Calculated properties

ωB97M-V/C-PCM//B3LYP-D4 predicts that Si-Ge bond oxidation by H₂O₂ + HF in water (SiGe, cluster model Si(OH)₃-GeH₃) (explicit solvation +3 H2O, 1 M etchant, components pre-bound, alternative to the lowest path located, stepwise oxidation) (remark: this method missed its lab check; probably too high, as this functional overestimates saddles with a long O-O bond; ωB97M-V's barriers for Ge and SiGe are far above those from measured etch rates) has a Gibbs free energy barrier at 25 °C (largest rise from the reactants or any preceding minimum) of 114.9 kJ mol⁻¹.
PBE0-D3(BJ)/SMD//B3LYP-D4 predicts that the aqueous cleavage of the Si-O bond of Si(C6H5)(OH)2-OSiH3 (a cluster model of a low-k film or a silane's monolayer) by H3PO4 (3 further explicit waters, etchant at 1 mol/L, associative path) (remark: this method missed its lab check) has a Gibbs free energy barrier at 25 °C (largest rise from the reactants or any preceding minimum) of 67.0 kJ mol⁻¹ and a base-10 logarithm of the per-bond Eyring rate in s⁻¹ at 25 °C and an etchant concentration of 1 mol L⁻¹ of 1.1.
ωB97M-V/SMD//B3LYP-D4 gives oxidation of the Si-Si bond of cluster-model silicon, SiF₃-SiF₃, by H₂O₂ in water (reactants plus 3 explicit H2O, etchant conc. 1 M, multistep oxidative route) (remark: this method missed its lab check) a Gibbs free energy barrier at 25 °C (largest rise from the reactants or any preceding minimum) of 26.6 kJ mol⁻¹ and a base-10 logarithm of the per-bond Eyring rate in s⁻¹ at 25 °C and an etchant concentration of 1 mol L⁻¹ of 8.1.
PBE0-D3(BJ)/SMD//B3LYP-D4 gives the aqueous cleavage of the B-O bond of [BF3-OSiH3]⁻ (a cluster model of borosilicate glass) by water (3 further explicit waters, in pure water, an alternative to the lowest path found, dissociative path) (remark: this method missed its lab check; rough, as a constrained structure stands in for a saddle) a Gibbs free energy barrier at 25 °C (largest rise from the reactants or any preceding minimum) of 162.1 kJ mol⁻¹.